Computed values

formula & symmetry & functional & average volume per atom [Å³ per atom] \\
\hline
Li2CdSiS2Se2 & Cc & CHGNet 0.3.0 (machine-learned potential) & 23.1 \\